We ran r²SCAN on H-phase AlNTi2 and found that its W_adh with Ni(111) (DFT, r²SCAN) is 4.88 J m-2.